Computed values

- Zn₆As₃Br₂Cl [I2₁2₁2₁], (016)-oriented surface: r2SCAN+rVV10 surface energy per unit area 0.5 J m-2
- PbIn₁₆Se₇S₁₆ [Cm], (201)-oriented surface: r²SCAN (remark: may be polar) surface energy per unit area 0.3 J m-2
- ScRu₃Be₂Al₆ [P6/mmm], (202̄1)-oriented surface: GGA-PBEsol surface energy per unit area 1.8 J m-2
- HfGe7Se16 [P-4], (201) surface: r2SCAN+rVV10 (remark: may be polar) surface energy per unit area 0.5 J m-2
- MnCo5Ga6 [Immm], (011) surface: r²SCAN surface energy per unit area 1.6 J m-2
- CuZn₂Al₃O₈ [R3̄m], (112̄3)-oriented surface: r²SCAN surface energy per unit area 1.8 J m-2
- TiPd₄Zn₃ [I4/mmm], (001)-oriented surface: r²SCAN surface energy per unit area 1.6 J m-2
- Cu3TaTe2Se2 [F-43m], (111) surface: r2SCAN+rVV10 (remark: may be polar) surface energy per unit area 0.8 J m-2
- PbCd₅O₄(BO₃)₂ [Pnma], (111)-oriented surface: r²SCAN surface energy per unit area 1.0 J m-2
- V₃Si₅As [C2], (001)-oriented surface: r2SCAN+rVV10 surface energy per unit area 2.1 J m-2
- Li2BiSbO6 [P2221], (100) surface: r²SCAN surface energy per unit area 0.8 J m-2
- Cs₄Na₂Gd₂H₃F₉ [Pm3̄m], (110)-oriented surface: r²SCAN surface energy per unit area 0.3 J m-2
- MoC [Immm], (110)-oriented surface: GGA-PBEsol surface energy per unit area 2.9 J m-2
- W3Ni2N [P4132], (111) surface, no spin: r²SCAN surface energy per unit area 3.1 J m-2
- Cu3AsSe2S2 [C2], (11-1) surface: r²SCAN surface energy per unit area 0.3 J m-2
- AgCd₃InTeSe₄ [Cm], (101̄)-oriented surface: r2SCAN+rVV10 surface energy per unit area 0.4 J m-2
- CoMnSnF₆ [R3], (112̄3)-oriented surface: r²SCAN surface energy per unit area 0.4 J m-2
- Fe₃Al [P4/mmm], (103)-oriented surface: r²SCAN surface energy per unit area 2.3 J m-2
- LuHf₂Re₆ [R3̄m], (101̄1)-oriented surface: r²SCAN surface energy per unit area 2.9 J m-2
- Mo₂RuB₂ [P4/mbm], (110)-oriented surface: r²SCAN surface energy per unit area 3.0 J m-2
- Zr₄N₂H [C2/m], (101)-oriented surface: r²SCAN surface energy per unit area 1.9 J m-2
- orthorhombic perovskite SrRhO₃, (121)-oriented surface: r²SCAN surface energy per unit area 1.3 J m-2
- Li₄La₂BeSiO₈ [P4̄2m], (101)-oriented surface: r²SCAN (remark: may be polar) surface energy per unit area 1.8 J m-2
- Ca₇Nb₂O₁₂ [R32], (112̄3)-oriented surface: r²SCAN surface energy per unit area 1.1 J m-2
- La3Ge2 [R-3], (10-10) surface: GGA-PBEsol surface energy per unit area 0.9 J m-2
- BaCa₇Mn₁₅BeP₁₆ [P3m1], (101̄1)-oriented surface: r²SCAN (remark: may be polar) surface energy per unit area 0.8 J m-2
- Mg₂Cd₂TeS₃ [Pmn2₁], (100)-oriented surface: r2SCAN+rVV10 surface energy per unit area 0.5 J m-2
- MgBeSi2N4 [Pc], (230) surface: r2SCAN+rVV10 (remark: may be polar) surface energy per unit area 2.6 J m-2
- CrNbO₄ [Pbcn], (111)-oriented surface: r²SCAN surface energy per unit area 1.3 J m-2
- chalcopyrite BeSiP₂, (102)-oriented surface: r2SCAN+rVV10 surface energy per unit area 1.4 J m-2
- Li₂Zr₃N₄ [P6₃mc], (0001)-oriented surface: r²SCAN surface energy per unit area 0.2 J m-2
- Mg₃Pt₅B [P6̄2m], (202̄1)-oriented surface: r²SCAN surface energy per unit area 1.6 J m-2